W3MoN4 (space group Pmn21), neutral B interstitial, 32-atom cell, from the pure elements
functional: vdW-DF2
remark: doubtful: it includes the strain energy of another functional's geometry
formation energy E_f: 3.97 eV

cubic CsKSiH₆ (110) surface (space group F-43m), 8.6 Å thick film
functional: HISS+SOC
conduction band minimum below the vacuum level: 1.76 eV

orthorhombic Y₃CuO (100) surface (space group Cmcm), 3.6 Å thick film
functional: PBEsol
E_vac − EF: 2.90 eV

monoclinic Cd₂HgZn₂S₅ (space group Cm)
functional: Stillinger-Weber (force field)
lowest Γ-point phonon frequency excluding acoustic modes (imaginary reported as negative): 70.74 cm⁻¹

tetragonal praseodymium chromate(V) (space group I4₁/amd), (100) facet, 10.8 Å thick film
functional: PBEsol
mean NN distance: 1.799 Å
film thickness measured between the outermost atomic centers: 9.729 Å
smallest interatomic separation: 1.652 Å

hexagonal Li₃Ba₃SbBi₂ (space group P-62m)
functional: HSE06
formation energy per atom: -0.98 eV/atom

hexagonal La₂Se₂HF (space group P-6m2), neutral La vacancy (VLa) (next to 3 F), supercell size: 24 atoms
functional: r2SCAN
average outward movement of the atoms coordinating the defect site: 0.198 Å
largest displacement magnitude among host-lattice atoms: 0.198 Å

trigonal AuAgF₆ (space group P312), neutral interstitial Ag (Agᵢ), supercell size: 24 atoms
functional: r2SCAN
calculated HOMO-LUMO gap: 0.000 eV

tetragonal La₂Cu₂Ga (101) surface (space group P4/mbm), 7.0 Å thick film
functional: optB86b-vdW
calculated bandgap energy: 0.00 eV

hexagonal Mg₃PdGa₂Al₃ (10-10) surface (space group P-62m), 17.8 Å thick film
functional: PBEsol
mean density of states in a window of roughly ±0.2 eV centred on EF: 0.387 states/eV per atom

Mg₃YCu₃, (0001) slab, with a thickness of about 9 Å, orientation given in the ordered crystal's own axes
functional: PBEsol
cell parameter a: 8.217 Å
mean NN distance: 2.590 Å
thickness t measured between outermost atomic centres: 7.103 Å

rhombohedral Au₃AgSn₃ (0001) surface (space group R-3), 11.5 Å thick film
functional: r2SCAN+SOC
remark: doubtful: it includes the strain energy of another functional's geometry
surface formation energy: 0.39 J/m2

monoclinic Sc₃In₂Al₃N₈ (space group P2/m), neutral In vacancy (VIn) (site 2 of 2), supercell size: 32 atoms
functional: HSE06
calculated widest DOS gap near the Fermi level EF: 2.529 eV
calculated HOMO-LUMO gap: 0.000 eV

CaCu5-type SrPt₅, neutral Ar in an interstitial position (Arᵢ), supercell size: 36 atoms
functional: PBEsol
mean density of states in a window of roughly ±0.4 eV centred on EF: 0.664 states/eV per atom

tetragonal K₂NiCl₅ (space group I4mm)
functional: PBEsol
B0: 16 GPa

monoclinic FeCo₇Pt₈ (space group C2/m)
functional: PBEsol+DMFT
largest paramagnetic-state d-shell local moment at long times: 2.728 μB
largest instantaneous d-shell magnetic moment: 2.917 μB

Sc2PtSn (space group P4/mmm)
functional: optPBE-vdW
remark: doubtful: it includes the strain energy of another functional's geometry
formation energy per atom: -0.90 eV/atom

orthorhombic La₂PdSi₃ (space group Fmmm), Y atom occupying a La lattice site (YLa) (next to 4 Pd and 8 Si), 1 out of 8
functional: PBEsol
mean density of states in a window of roughly ±0.4 eV centred on EF: 0.450 states/eV per atom

SnAs (space group R3m), sheet, 1 layer
functional: r2SCAN+D3(BJ)
conduction band minimum below the vacuum level: 4.08 eV

tetragonal Fe₅CoNi₄ (110) surface (space group P4/mmm), 5.2 Å thick film
functional: r2SCAN+rVV10
remark: doubtful: it includes the strain energy of another functional's geometry
surface formation energy: 2.85 J/m2

NpO2F2 (space group R-3m), sheet, 1 layer
functional: rev-vdW-DF2
cleavage energy Ecl: 0.15 J/m2

rhombohedral Li₃CuCl₄ (space group R3m)
functional: PBEsol
hole effective mass (harmonic mean over directions): 1.392 mₑ
modulus of rigidity (Hill average): 8.94 GPa
Young's modulus E in the Hill approximation: 24.55 GPa
single-crystal elastic constant C11: 49.80 GPa
single-crystal elastic constant C12: 28.18 GPa

rhombohedral Pd₂Se₃ (space group R-3c), neutral Se on the Pd site (SePd), supercell size: 30 atoms
functional: rev-vdW-DF2
mean density of states in a window of roughly ±0.4 eV centred on EF: 0.514 states/eV per atom

monoclinic In₂Ga₂Se₃Te (space group Pm), 2D form, 1-layer
functional: r2SCAN+D3(BJ)
remark: doubtful
E_vac − E_VBM: 6.19 eV

monoclinic Sn₃Sb₆Te₁₁Se (space group Cm)
functional: LDA
remark: doubtful: the gap is so narrow that the bands may be inverted
hole effective mass (harmonic mean over directions): 0.129 mₑ

orthorhombic Ta₅NbW₆ (001) surface (space group Immm), 6.8 Å thick film
functional: r2SCAN
mean density of states in a window of roughly ±0.2 eV centred on EF: 0.885 states/eV per atom

rhombohedral Mg₂Hf₂Pt₃ (10-11) surface (space group R-3m), 3.9 Å thick film
functional: r2SCAN+D3(BJ)-ATM
E_vac − EF: 3.22 eV

orthorhombic CaNiAl (010) surface (space group Pbcm), 7.5 Å thick film
functional: vdW-DF2
remark: doubtful: it includes the strain energy of another functional's geometry
surface formation energy: 1.00 J/m2

monoclinic ZrTi₂Pd₃GeSi₂ (space group Cm)
functional: SevenNet-l3i5 (machine-learned potential)
formation energy per atom: -0.67 eV/atom

rhombohedral CdIn₄P₄Se (11-20) surface (space group R3m), 6.3 Å thick film
functional: HSE06
E_vac − E_VBM: 5.67 eV

BaNiGe, (001) slab, with a thickness of about 8 Å, orientation given in the ordered crystal's own axes
functional: HISS
calculated bandgap energy: 0.00 eV

Ta2Mo3 (space group P4/mmm), Nb substituting for Mo (site 2 of 4), 16.7% Nb
functional: PBEsol
mean density of states in a window of roughly ±0.4 eV centred on EF: 0.740 states/eV per atom